Relaxed structures from a DFT study of Nb at the coincidence interface of Cu(111) with Ru(0001)

They can include metastable forms and reference structures, such as a clean host or a free molecule. Learned potentials proposed many of the starting structures, and made any amorphous part.

A periodic cell (Cu90NbRu48), relaxed in r2SCAN with the first 25 atoms held:
139
Lattice="8.8487 2.1895 0 -6.3205 6.5684 0 0 0 23.3596" pbc="T T T"
Ru 1.865 1.82 19.224
Ru -0.64 2.51 19.224
Ru 6.286 2.876 19.211
Ru 3.736 3.631 19.201
Ru 1.248 4.398 19.211
Ru -1.245 5.075 19.206
Ru 5.706 5.415 19.201
Ru -3.764 5.81 19.211
Ru 3.176 6.228 19.201
Ru -6.305 6.564 19.224
Ru 0.625 6.946 19.206
Ru -1.931 7.631 19.206
Cu 0.414 1.442 21.442
Cu 3.009 1.428 21.478
Cu 5.542 1.465 21.459
Cu 1.751 3.516 21.503
Cu -0.872 3.696 21.478
Cu 6.797 3.752 21.503
Cu 0.398 5.747 21.459
Cu -4.779 5.815 21.503
Cu -2.171 5.871 21.459
Cu 1.633 7.959 21.478
Cu 4.341 3.645 21.597
Cu -3.459 3.742 21.597
Cu 2.886 5.696 21.597
Cu 1.689 0.739 0.166
Cu -2.119 2.922 0.218
Cu 0.392 2.898 0.166
Cu 2.966 2.902 0.219
Cu 5.527 2.894 0.228
Cu 8.021 2.885 0.165
Cu -3.393 5.143 0.229
Cu -0.876 5.101 0.185
Cu 1.646 5.052 0.229
Cu -2.09 7.303 0.185
Cu 0.425 7.254 0.185
Cu 2.934 7.266 0.219
Cu 4.21 5.093 0.276
Cu -0.846 2.152 2.241
Cu 1.671 2.188 2.241
Cu -5.876 6.56 2.241
Cu -0.84 6.553 2.242
Cu 4.223 2.183 2.263
Cu 6.765 2.158 2.256
Cu -2.117 4.365 2.263
Cu 0.398 4.353 2.257
Cu 2.943 4.362 2.291
Cu 5.484 4.358 2.29
Cu 1.692 6.542 2.263
Cu -3.365 6.579 2.256
Cu 4.218 6.561 2.291
Cu 0.429 1.444 4.319
Cu 5.487 1.445 4.296
Cu 2.936 1.471 4.293
Cu -3.362 3.627 4.343
Cu -0.847 3.601 4.294
Cu 1.676 3.643 4.332
Cu 4.214 3.636 4.343
Cu 6.75 3.614 4.33
Cu -4.61 5.833 4.33
Cu -2.101 5.822 4.297
Cu 0.43 5.821 4.298
Cu 2.962 5.828 4.343
Cu 1.728 8.018 4.292
Cu -0.829 5.049 6.315
Cu -2.133 7.304 6.312
Cu 0.474 7.307 6.313
Cu 1.694 0.729 6.388
Cu -2.102 2.865 6.393
Cu 0.423 2.893 6.39
Cu 2.932 2.93 6.392
Cu 5.476 2.886 6.392
Cu 8.034 2.901 6.388
Cu -3.335 5.09 6.393
Cu 1.688 5.115 6.394
Cu 4.225 5.093 6.407
Cu 3 7.296 6.393
Cu 4.138 2.214 8.444
Cu 6.755 2.249 8.444
Cu -2.08 4.266 8.449
Cu 0.5 4.329 8.449
Cu -3.416 6.514 8.443
Nb -0.826 6.554 8.414
Cu 1.78 6.612 8.448
Cu -0.809 2.174 8.488
Cu 1.689 2.157 8.487
Cu 5.458 4.337 8.478
Cu 2.956 4.407 8.478
Cu 4.27 6.537 8.478
Cu -5.892 6.57 8.487
Cu 2.915 1.294 10.531
Cu 5.355 1.514 10.49
Cu -0.674 3.663 10.539
Cu -2.065 5.672 10.496
Cu 0.565 5.918 10.498
Cu 1.602 8.136 10.534
Cu 0.436 1.444 10.594
Cu -3.321 3.579 10.577
Cu 1.767 3.636 10.557
Cu 4.156 3.633 10.573
Cu 6.713 3.694 10.556
Cu -4.643 5.76 10.555
Cu 2.999 5.885 10.578
Ru 1.473 0.368 12.812
Ru 3.395 2.192 12.829
Ru 0.815 2.884 12.812
Ru 7.817 3.244 12.813
Ru -1.722 3.635 12.83
Ru 5.293 4 12.826
Ru 2.731 4.693 12.827
Ru 4.609 6.56 12.828
Ru 2.11 7.236 12.83
Ru 0.175 5.408 12.863
Ru -2.346 6.225 12.865
Ru -0.375 7.998 12.864
Ru 1.893 1.809 14.944
Ru -0.644 2.532 14.944
Ru 6.318 2.901 14.934
Ru 1.26 4.353 14.935
Ru -1.283 5.082 14.94
Ru -3.802 5.818 14.937
Ru 0.638 6.903 14.941
Ru -1.899 7.655 14.939
Ru 2.526 8.731 14.946
Ru 3.788 3.634 14.962
Ru 5.676 5.45 14.961
Ru 3.16 6.177 14.963
Ru 3.363 2.168 17.102
Ru 0.834 2.903 17.098
Ru 7.787 3.259 17.099
Ru -1.689 3.626 17.102
Ru 5.258 3.985 17.116
Ru 2.728 4.731 17.116
Ru 0.2 5.458 17.081
Ru -2.317 6.186 17.082
Ru 4.638 6.549 17.117
Ru -4.846 6.914 17.101
Ru 2.101 7.281 17.102
Ru -0.429 8.002 17.082

A slab (Cu91NbRu48), relaxed in r2SCAN with the first 25 atoms held:
140
Lattice="8.8487 2.1895 0 -6.3205 6.5684 0 0 0 34.05" pbc="T T F"
Ru 1.866 1.82 12.896
Ru -0.639 2.51 12.896
Ru 6.286 2.876 12.884
Ru 3.737 3.631 12.874
Ru 1.248 4.398 12.884
Ru -1.245 5.075 12.879
Ru 5.706 5.415 12.874
Ru -3.764 5.81 12.884
Ru 3.176 6.228 12.874
Ru -6.305 6.564 12.896
Ru 0.625 6.947 12.879
Ru -1.93 7.631 12.879
Cu 0.414 1.442 15.114
Cu 5.542 1.466 15.132
Cu 0.399 5.747 15.132
Cu -2.17 5.871 15.132
Cu 3.009 1.429 15.15
Cu 1.751 3.516 15.176
Cu -0.872 3.696 15.15
Cu 6.798 3.752 15.176
Cu -4.779 5.815 15.176
Cu 1.633 7.959 15.15
Cu 4.342 3.646 15.269
Cu -3.458 3.742 15.269
Cu 2.887 5.697 15.269
Nb 2.515 8.743 4.653
Ru 7.728 3.325 6.413
Ru -4.774 6.935 6.41
Ru 2.076 7.197 6.41
Ru 3.373 2.171 6.51
Ru 0.831 2.902 6.499
Ru -1.709 3.633 6.508
Ru 5.253 4.008 6.512
Ru 2.721 4.715 6.512
Ru 0.204 5.439 6.506
Ru -2.315 6.194 6.508
Ru 4.629 6.548 6.501
Ru -0.434 8.01 6.498
Ru 1.879 1.812 8.625
Ru -0.634 2.534 8.627
Ru 6.311 2.894 8.621
Ru 3.782 3.632 8.605
Ru 1.258 4.366 8.604
Ru -1.273 5.088 8.598
Ru 5.682 5.449 8.602
Ru -3.806 5.813 8.617
Ru 3.16 6.191 8.619
Ru 0.625 6.924 8.611
Ru -1.912 7.645 8.599
Ru 2.522 8.74 8.643
Ru 0.201 5.46 10.749
Ru -2.316 6.185 10.749
Ru 3.363 2.171 10.771
Ru 0.833 2.905 10.791
Ru 7.782 3.266 10.776
Ru -1.692 3.632 10.772
Ru 5.254 3.991 10.785
Ru 2.728 4.732 10.784
Ru 4.636 6.552 10.797
Ru -4.841 6.916 10.775
Ru 2.1 7.279 10.77
Ru -0.43 8.005 10.764
Cu 1.682 0.729 17.213
Cu 0.393 2.89 17.213
Cu 8.016 2.884 17.213
Cu -0.877 5.096 17.23
Cu 0.42 7.249 17.229
Cu -2.094 7.296 17.229
Cu -2.121 2.917 17.258
Cu 2.962 2.894 17.258
Cu 5.521 2.888 17.27
Cu 1.644 5.048 17.27
Cu -3.395 5.136 17.271
Cu 4.206 5.087 17.315
Cu 2.929 7.26 17.258
Cu -0.855 2.154 19.299
Cu 1.67 2.171 19.299
Cu 4.213 2.168 19.315
Cu 6.75 2.151 19.31
Cu 0.392 4.345 19.309
Cu 5.475 4.348 19.333
Cu -2.125 4.358 19.316
Cu 2.933 4.35 19.332
Cu -5.899 6.544 19.299
Cu -0.852 6.543 19.304
Cu 1.676 6.533 19.315
Cu -3.378 6.564 19.311
Cu 4.205 6.551 19.333
Cu 0.409 1.427 21.369
Cu 2.936 1.435 21.376
Cu 5.468 1.427 21.375
Cu -3.383 3.617 21.387
Cu -0.86 3.613 21.375
Cu 1.667 3.617 21.379
Cu 4.201 3.617 21.386
Cu 6.733 3.612 21.379
Cu -4.645 5.812 21.38
Cu -2.12 5.81 21.375
Cu 0.406 5.805 21.375
Cu 2.937 5.807 21.387
Cu 1.68 7.994 21.375
Cu 1.67 0.699 23.44
Cu -2.122 2.884 23.444
Cu 0.404 2.885 23.44
Cu 2.932 2.887 23.444
Cu 5.463 2.885 23.443
Cu 7.992 2.885 23.441
Cu -3.386 5.077 23.444
Cu -0.859 5.075 23.439
Cu 1.668 5.075 23.443
Cu 4.198 5.076 23.448
Cu -2.122 7.267 23.439
Cu 0.407 7.265 23.439
Cu 2.935 7.266 23.445
Cu -0.861 2.148 25.499
Cu 1.666 2.149 25.499
Cu 4.195 2.149 25.499
Cu 6.724 2.148 25.498
Cu -2.125 4.338 25.499
Cu 0.402 4.338 25.498
Cu 2.93 4.338 25.502
Cu 5.46 4.338 25.502
Cu -5.917 6.528 25.5
Cu -3.389 6.529 25.499
Cu -0.861 6.528 25.497
Cu 1.667 6.528 25.499
Cu 4.196 6.528 25.502
Cu 0.403 1.416 27.542
Cu 2.931 1.416 27.541
Cu 5.46 1.416 27.54
Cu -3.389 3.605 27.543
Cu -0.861 3.605 27.541
Cu 1.667 3.606 27.542
Cu 4.195 3.605 27.543
Cu 6.724 3.605 27.542
Cu -4.653 5.795 27.542
Cu -2.125 5.795 27.54
Cu 0.403 5.795 27.54
Cu 2.931 5.795 27.543
Cu 1.667 7.984 27.541

A slab (Cu91NbRu48), relaxed in r2SCAN with the first 25 atoms held:
140
Lattice="8.8487 2.1895 0 -6.3205 6.5684 0 0 0 34.05" pbc="T T F"
Ru 1.866 1.82 12.896
Ru -0.639 2.51 12.896
Ru 6.286 2.876 12.884
Ru 3.737 3.631 12.874
Ru 1.248 4.398 12.884
Ru -1.245 5.075 12.879
Ru 5.706 5.415 12.874
Ru -3.764 5.81 12.884
Ru 3.176 6.228 12.874
Ru -6.305 6.564 12.896
Ru 0.625 6.947 12.879
Ru -1.93 7.631 12.879
Cu 0.414 1.442 15.114
Cu 5.542 1.466 15.132
Cu 0.399 5.747 15.132
Cu -2.17 5.871 15.132
Cu 3.009 1.429 15.15
Cu 1.751 3.516 15.176
Cu -0.872 3.696 15.15
Cu 6.798 3.752 15.176
Cu -4.779 5.815 15.176
Cu 1.633 7.959 15.15
Cu 4.342 3.646 15.269
Cu -3.458 3.742 15.269
Cu 2.887 5.697 15.269
Nb 0.41 1.44 4.619
Ru 0.846 2.962 6.4
Ru 7.726 3.247 6.405
Ru -4.809 6.874 6.401
Ru 3.365 2.175 6.484
Ru -1.702 3.634 6.482
Ru 5.251 3.992 6.512
Ru 2.728 4.734 6.512
Ru 0.206 5.461 6.506
Ru -2.325 6.178 6.508
Ru 4.633 6.548 6.51
Ru 2.098 7.273 6.482
Ru -0.439 8.012 6.508
Ru 1.884 1.808 8.634
Ru -0.64 2.534 8.633
Ru 3.773 3.632 8.586
Ru -1.266 5.082 8.581
Ru 5.683 5.446 8.585
Ru 3.156 6.195 8.585
Ru 0.626 6.926 8.58
Ru -1.916 7.644 8.582
Ru 2.522 8.742 8.633
Ru 6.296 2.9 8.664
Ru 1.261 4.375 8.662
Ru -3.793 5.809 8.662
Ru 3.362 2.171 10.774
Ru 0.833 2.906 10.778
Ru 7.786 3.262 10.778
Ru -1.691 3.631 10.774
Ru 5.25 3.994 10.789
Ru 2.734 4.736 10.788
Ru 0.197 5.468 10.755
Ru -2.311 6.186 10.754
Ru 4.635 6.543 10.788
Ru -4.848 6.916 10.778
Ru 2.1 7.282 10.774
Ru -0.434 7.998 10.755
Cu 1.682 0.729 17.213
Cu 0.393 2.89 17.213
Cu 8.016 2.883 17.213
Cu -0.877 5.096 17.23
Cu 0.42 7.249 17.23
Cu -2.093 7.296 17.229
Cu -2.122 2.917 17.258
Cu 2.962 2.894 17.258
Cu 5.521 2.888 17.27
Cu 1.644 5.048 17.27
Cu -3.395 5.136 17.27
Cu 4.206 5.087 17.315
Cu 2.929 7.26 17.258
Cu -0.855 2.155 19.299
Cu 1.67 2.171 19.299
Cu 4.213 2.169 19.315
Cu 6.75 2.15 19.31
Cu 0.392 4.345 19.309
Cu 5.475 4.348 19.333
Cu -2.125 4.358 19.316
Cu 2.933 4.35 19.332
Cu -5.899 6.545 19.299
Cu -0.852 6.543 19.304
Cu 1.676 6.532 19.315
Cu -3.377 6.564 19.311
Cu 4.205 6.551 19.333
Cu 0.409 1.428 21.369
Cu 2.936 1.435 21.375
Cu 5.468 1.428 21.375
Cu -3.383 3.617 21.387
Cu -0.86 3.613 21.375
Cu 1.666 3.617 21.379
Cu 4.201 3.618 21.386
Cu 6.733 3.612 21.379
Cu -4.645 5.812 21.38
Cu -2.12 5.81 21.375
Cu 0.407 5.805 21.375
Cu 2.937 5.807 21.387
Cu 1.679 7.994 21.375
Cu 1.67 0.699 23.44
Cu -2.122 2.885 23.444
Cu 0.404 2.885 23.44
Cu 2.932 2.888 23.444
Cu 5.463 2.886 23.443
Cu 7.992 2.885 23.44
Cu -3.386 5.077 23.443
Cu -0.859 5.075 23.439
Cu 1.668 5.076 23.443
Cu 4.198 5.076 23.448
Cu -2.122 7.267 23.439
Cu 0.407 7.265 23.439
Cu 2.935 7.266 23.444
Cu -0.861 2.148 25.499
Cu 1.666 2.149 25.499
Cu 4.195 2.149 25.499
Cu 6.724 2.149 25.498
Cu -2.125 4.338 25.499
Cu 0.402 4.338 25.498
Cu 2.931 4.339 25.502
Cu 5.459 4.338 25.502
Cu -5.917 6.528 25.499
Cu -3.389 6.529 25.498
Cu -0.861 6.528 25.496
Cu 1.667 6.528 25.499
Cu 4.196 6.528 25.502
Cu 0.403 1.416 27.542
Cu 2.931 1.417 27.54
Cu 5.46 1.416 27.54
Cu -3.389 3.606 27.543
Cu -0.861 3.606 27.541
Cu 1.666 3.606 27.542
Cu 4.195 3.605 27.543
Cu 6.724 3.605 27.542
Cu -4.653 5.796 27.542
Cu -2.125 5.795 27.54
Cu 0.403 5.795 27.54
Cu 2.931 5.796 27.543
Cu 1.667 7.985 27.541

A slab (Cu90NbRu48), relaxed in r2SCAN with the first 25 atoms held:
139
Lattice="8.8487 2.1895 0 -6.3205 6.5684 0 0 0 34.05" pbc="T T F"
Ru 1.866 1.82 12.896
Ru -0.639 2.51 12.896
Ru 6.286 2.876 12.884
Ru 3.737 3.631 12.874
Ru 1.248 4.398 12.884
Ru -1.245 5.075 12.879
Ru 5.706 5.415 12.874
Ru -3.764 5.81 12.884
Ru 3.176 6.228 12.874
Ru -6.305 6.564 12.896
Ru 0.625 6.947 12.879
Ru -1.93 7.631 12.879
Cu 0.414 1.442 15.114
Cu 5.542 1.466 15.132
Cu 0.399 5.747 15.132
Cu -2.17 5.871 15.132
Cu 3.009 1.429 15.15
Cu 1.751 3.516 15.176
Cu -0.872 3.696 15.15
Cu 6.798 3.752 15.176
Cu -4.779 5.815 15.176
Cu 1.633 7.959 15.15
Cu 4.342 3.646 15.269
Cu -3.458 3.742 15.269
Cu 2.887 5.697 15.269
Ru 3.357 2.174 6.508
Ru 0.827 2.9 6.508
Ru 7.784 3.263 6.508
Ru -1.699 3.627 6.508
Ru 5.253 3.995 6.511
Ru 2.727 4.726 6.51
Ru 0.198 5.454 6.504
Ru -2.33 6.186 6.505
Ru 4.624 6.55 6.511
Ru -4.857 6.917 6.508
Ru 2.098 7.28 6.508
Ru -0.434 8.009 6.505
Ru 1.884 1.807 8.613
Ru -0.643 2.534 8.612
Ru 6.309 2.902 8.607
Ru 3.78 3.632 8.605
Ru 1.255 4.361 8.606
Ru -1.275 5.088 8.6
Ru 5.677 5.453 8.605
Ru -3.803 5.819 8.607
Ru 3.151 6.185 8.605
Ru 0.623 6.916 8.599
Ru -1.909 7.646 8.6
Ru 2.519 8.74 8.612
Ru 3.361 2.171 10.774
Ru 0.832 2.907 10.78
Ru 7.784 3.262 10.782
Ru -1.691 3.63 10.774
Ru 5.254 3.99 10.788
Ru 2.728 4.734 10.788
Ru 0.2 5.462 10.753
Ru -2.318 6.185 10.754
Ru 4.635 6.549 10.788
Ru -4.848 6.915 10.78
Ru 2.1 7.283 10.774
Ru -0.433 8.005 10.754
Cu 1.678 0.732 17.21
Cu 0.392 2.89 17.213
Cu 8.015 2.884 17.215
Cu -0.878 5.097 17.229
Cu -2.094 7.297 17.231
Cu 0.419 7.251 17.229
Cu -2.123 2.917 17.258
Cu 2.962 2.895 17.258
Cu 5.52 2.889 17.27
Cu 1.643 5.048 17.27
Cu -3.393 5.138 17.267
Cu 4.205 5.087 17.317
Cu 2.929 7.257 17.255
Cu -0.856 2.156 19.301
Cu 1.669 2.173 19.299
Cu 4.215 2.17 19.319
Cu 6.748 2.154 19.314
Cu 0.391 4.346 19.308
Cu 5.473 4.349 19.336
Cu -2.125 4.36 19.315
Cu 2.932 4.352 19.333
Cu -5.901 6.54 19.294
Cu -0.853 6.545 19.305
Cu 1.674 6.534 19.315
Cu -3.384 6.57 19.305
Cu 4.21 6.556 19.328
Cu 0.406 1.422 21.357
Cu 2.933 1.442 21.377
Cu 5.467 1.429 21.382
Cu -3.38 3.62 21.39
Cu -0.861 3.617 21.376
Cu 1.664 3.62 21.379
Cu 4.199 3.621 21.394
Cu 6.732 3.617 21.386
Cu -4.646 5.816 21.38
Cu -2.129 5.819 21.363
Cu 0.405 5.807 21.375
Cu 2.945 5.814 21.375
Cu 1.675 7.993 21.378
Cu 1.669 0.7 23.436
Cu 0.4 2.873 23.436
Cu 5.462 2.889 23.45
Cu 7.987 2.878 23.441
Cu -3.389 5.083 23.44
Cu -0.872 5.089 23.436
Cu 1.683 5.084 23.44
Cu 4.209 5.082 23.449
Cu -2.13 7.279 23.439
Cu 2.937 7.271 23.44
Cu -2.115 2.892 23.456
Cu 2.925 2.896 23.456
Cu 0.405 7.259 23.452
Cu -0.879 2.103 25.527
Cu 1.717 2.123 25.525
Cu 6.71 2.147 25.51
Cu 4.194 2.176 25.511
Cu -2.18 4.322 25.525
Cu 5.477 4.339 25.514
Cu 2.987 4.359 25.531
Cu -3.381 6.519 25.499
Cu 4.176 6.541 25.503
Cu -5.903 6.553 25.499
Cu -0.898 6.579 25.525
Cu 1.674 6.597 25.525
Nb 0.403 4.346 25.671
Cu -4.652 5.807 27.544
Cu 0.405 1.436 27.559
Cu 2.952 1.41 27.56
Cu 5.459 1.445 27.574
Cu -3.414 3.609 27.563
Cu 4.213 3.609 27.578
Cu 6.709 3.606 27.577
Cu -2.117 5.801 27.558
Cu 2.924 5.804 27.562
Cu 1.675 8.023 27.561
Cu -0.897 3.599 27.744
Cu 1.701 3.593 27.743
Cu 0.407 5.848 27.74

A slab (Cu90NbRu48, net moment 0.4 μB), relaxed in r2SCAN with the first 25 atoms held:
139
Lattice="8.8487 2.1895 0 -6.3205 6.5684 0 0 0 34.05" pbc="T T F"
Ru 1.866 1.82 12.896
Ru -0.639 2.51 12.896
Ru 6.286 2.876 12.884
Ru 3.737 3.631 12.874
Ru 1.248 4.398 12.884
Ru -1.245 5.075 12.879
Ru 5.706 5.415 12.874
Ru -3.764 5.81 12.884
Ru 3.176 6.228 12.874
Ru -6.305 6.564 12.896
Ru 0.625 6.947 12.879
Ru -1.93 7.631 12.879
Cu 0.414 1.442 15.114
Cu 5.542 1.466 15.132
Cu 0.399 5.747 15.132
Cu -2.17 5.871 15.132
Cu 3.009 1.429 15.15
Cu 1.751 3.516 15.176
Cu -0.872 3.696 15.15
Cu 6.798 3.752 15.176
Cu -4.779 5.815 15.176
Cu 1.633 7.959 15.15
Cu 4.342 3.646 15.269
Cu -3.458 3.742 15.269
Cu 2.887 5.697 15.269
Ru 3.358 2.174 6.508
Ru 0.829 2.901 6.508
Ru 7.787 3.263 6.508
Ru -1.697 3.628 6.508
Ru 5.256 3.996 6.511
Ru 2.729 4.727 6.511
Ru 0.2 5.455 6.505
Ru -2.328 6.186 6.505
Ru 4.626 6.55 6.51
Ru -4.854 6.918 6.508
Ru 2.101 7.281 6.508
Ru -0.431 8.01 6.505
Ru 1.886 1.808 8.613
Ru -0.641 2.535 8.613
Ru 6.311 2.903 8.607
Ru 3.782 3.633 8.605
Ru 1.257 4.361 8.606
Ru -1.273 5.088 8.599
Ru 5.679 5.454 8.605
Ru -3.801 5.819 8.606
Ru 3.153 6.186 8.604
Ru 0.625 6.917 8.599
Ru -1.907 7.647 8.599
Ru 2.521 8.741 8.613
Ru 3.362 2.171 10.775
Ru 0.833 2.907 10.781
Ru 7.785 3.262 10.781
Ru -1.69 3.63 10.776
Ru 5.255 3.99 10.788
Ru 2.729 4.734 10.787
Ru 0.202 5.462 10.753
Ru -2.318 6.185 10.753
Ru 4.636 6.55 10.787
Ru -4.847 6.915 10.78
Ru 2.101 7.283 10.775
Ru -0.432 8.005 10.754
Cu 1.683 0.728 17.212
Cu 0.392 2.888 17.214
Cu 8.015 2.882 17.214
Cu -0.879 5.094 17.23
Cu 0.418 7.246 17.227
Cu -2.094 7.294 17.23
Cu -2.124 2.917 17.256
Cu 2.961 2.893 17.258
Cu 5.519 2.886 17.27
Cu 1.643 5.046 17.27
Cu -3.396 5.135 17.271
Cu 4.205 5.085 17.315
Cu 2.928 7.259 17.259
Cu 6.748 2.143 19.306
Cu -0.86 2.153 19.295
Cu 1.669 2.168 19.299
Cu 4.211 2.166 19.316
Cu 0.391 4.342 19.309
Cu 2.931 4.347 19.334
Cu 5.473 4.346 19.332
Cu -2.126 4.356 19.317
Cu -5.898 6.543 19.296
Cu -0.855 6.539 19.305
Cu 1.673 6.529 19.315
Cu 4.203 6.547 19.333
Cu -3.379 6.561 19.312
Cu 0.403 1.427 21.362
Cu 2.933 1.431 21.377
Cu 5.465 1.422 21.373
Cu -3.386 3.611 21.387
Cu -0.862 3.608 21.374
Cu 1.666 3.612 21.382
Cu 4.199 3.613 21.39
Cu 6.729 3.602 21.372
Cu -4.646 5.808 21.378
Cu -2.122 5.805 21.38
Cu 0.406 5.801 21.375
Cu 2.935 5.802 21.389
Cu 1.683 7.991 21.368
Cu 1.662 0.694 23.432
Cu -2.124 2.871 23.436
Cu 0.4 2.88 23.442
Cu 5.46 2.875 23.445
Cu 7.99 2.878 23.432
Cu -3.391 5.068 23.44
Cu -0.858 5.067 23.436
Cu -2.126 7.262 23.436
Cu 0.41 7.261 23.432
Cu 2.936 7.26 23.446
Cu 2.929 2.881 23.451
Cu 1.667 5.069 23.45
Cu 4.195 5.068 23.455
Cu -0.864 2.138 25.497
Cu 1.658 2.147 25.499
Cu 4.196 2.137 25.511
Cu 6.728 2.143 25.497
Cu -2.129 4.335 25.502
Cu 0.397 4.333 25.51
Cu 2.929 4.332 25.518
Cu 5.458 4.323 25.501
Cu -5.922 6.526 25.498
Cu -3.387 6.522 25.504
Cu -0.864 6.517 25.502
Cu 1.673 6.526 25.499
Cu 4.197 6.525 25.513
Cu 0.41 1.388 27.552
Cu 2.884 1.451 27.566
Cu 5.47 1.467 27.568
Cu -3.404 3.54 27.566
Cu -0.819 3.56 27.566
Cu 1.654 3.624 27.562
Cu 4.18 3.579 27.563
Cu 6.737 3.617 27.551
Cu -4.711 5.772 27.57
Cu 0.458 5.809 27.566
Cu 2.953 5.788 27.564
Cu 1.642 7.982 27.553
Nb -2.127 5.789 27.71

A slab (Cu90NbRu48), relaxed in r2SCAN with the first 25 atoms held:
139
Lattice="8.8487 2.1895 0 -6.3205 6.5684 0 0 0 34.05" pbc="T T F"
Ru 1.866 1.82 12.896
Ru -0.639 2.51 12.896
Ru 6.286 2.876 12.884
Ru 3.737 3.631 12.874
Ru 1.248 4.398 12.884
Ru -1.245 5.075 12.879
Ru 5.706 5.415 12.874
Ru -3.764 5.81 12.884
Ru 3.176 6.228 12.874
Ru -6.305 6.564 12.896
Ru 0.625 6.947 12.879
Ru -1.93 7.631 12.879
Cu 0.414 1.442 15.114
Cu 5.542 1.466 15.132
Cu 0.399 5.747 15.132
Cu -2.17 5.871 15.132
Cu 3.009 1.429 15.15
Cu 1.751 3.516 15.176
Cu -0.872 3.696 15.15
Cu 6.798 3.752 15.176
Cu -4.779 5.815 15.176
Cu 1.633 7.959 15.15
Cu 4.342 3.646 15.269
Cu -3.458 3.742 15.269
Cu 2.887 5.697 15.269
Nb -1.275 5.095 4.652
Ru -1.719 3.548 6.412
Ru 0.281 5.475 6.409
Ru -2.388 6.246 6.41
Ru 1.46 0.364 6.51
Ru 3.344 2.18 6.508
Ru 0.833 2.899 6.499
Ru 7.776 3.252 6.508
Ru 5.258 3.98 6.512
Ru 2.74 4.735 6.513
Ru 4.623 6.549 6.505
Ru 2.115 7.278 6.51
Ru -0.43 8.013 6.495
Ru 1.889 1.804 8.611
Ru -0.636 2.539 8.625
Ru 6.311 2.906 8.605
Ru 3.78 3.633 8.605
Ru 1.251 4.355 8.619
Ru -1.274 5.087 8.629
Ru 5.676 5.46 8.618
Ru -3.801 5.813 8.621
Ru 3.148 6.185 8.605
Ru 0.617 6.92 8.61
Ru -1.9 7.646 8.614
Ru 2.519 8.74 8.61
Ru 0.207 5.464 10.748
Ru -2.322 6.188 10.749
Ru 3.36 2.172 10.771
Ru 0.831 2.909 10.79
Ru 7.785 3.26 10.777
Ru -1.692 3.625 10.77
Ru 5.255 3.988 10.784
Ru 2.73 4.735 10.783
Ru 4.639 6.55 10.797
Ru -4.849 6.917 10.776
Ru 2.101 7.283 10.771
Ru -0.433 8.003 10.765
Cu 1.682 0.729 17.215
Cu 0.393 2.889 17.213
Cu 8.016 2.884 17.214
Cu -0.877 5.096 17.229
Cu 0.42 7.25 17.23
Cu -2.094 7.296 17.229
Cu -2.121 2.917 17.259
Cu 2.962 2.894 17.258
Cu 5.52 2.888 17.271
Cu 1.645 5.048 17.27
Cu -3.395 5.136 17.27
Cu 4.207 5.087 17.314
Cu 2.929 7.26 17.259
Cu -0.855 2.155 19.301
Cu 1.67 2.17 19.299
Cu 4.213 2.168 19.316
Cu 6.749 2.151 19.311
Cu 0.391 4.345 19.308
Cu 5.475 4.349 19.334
Cu -2.125 4.359 19.317
Cu 2.932 4.35 19.332
Cu -5.901 6.543 19.301
Cu -0.854 6.542 19.305
Cu 1.673 6.532 19.315
Cu 4.204 6.55 19.332
Cu -3.378 6.563 19.312
Cu 0.41 1.428 21.37
Cu 2.937 1.433 21.375
Cu 5.466 1.429 21.376
Cu -3.383 3.622 21.387
Cu -0.86 3.616 21.376
Cu 1.666 3.616 21.376
Cu 4.201 3.62 21.383
Cu 6.733 3.615 21.38
Cu -4.644 5.811 21.381
Cu -2.121 5.812 21.384
Cu 0.402 5.805 21.375
Cu 2.935 5.808 21.384
Cu 1.677 7.995 21.376
Cu 1.675 0.694 23.438
Cu -2.122 2.892 23.443
Cu 0.406 2.885 23.437
Cu 2.934 2.886 23.437
Cu 5.461 2.888 23.441
Cu 7.992 2.885 23.438
Cu 1.664 5.074 23.436
Cu 4.197 5.079 23.442
Cu -2.123 7.264 23.45
Cu 0.399 7.262 23.437
Cu 2.933 7.264 23.441
Cu -3.384 5.078 23.455
Cu -0.863 5.076 23.45
Cu -0.865 2.15 25.489
Cu 1.667 2.145 25.485
Cu 4.196 2.142 25.497
Cu 6.725 2.146 25.488
Cu 0.395 4.341 25.496
Cu 2.93 4.338 25.486
Cu 5.462 4.341 25.488
Cu -2.125 4.362 25.537
Cu -5.915 6.532 25.489
Cu -3.37 6.517 25.535
Cu -0.881 6.518 25.532
Cu 1.663 6.529 25.485
Cu 4.201 6.533 25.5
Cu 0.406 1.41 27.538
Cu 2.919 1.442 27.508
Cu 5.47 1.44 27.509
Cu -3.404 3.586 27.511
Cu -0.848 3.586 27.511
Cu 1.663 3.613 27.537
Cu 4.191 3.602 27.538
Cu 6.727 3.614 27.538
Cu -4.678 5.796 27.51
Cu 0.426 5.795 27.506
Cu 2.936 5.796 27.537
Cu 1.658 7.986 27.536
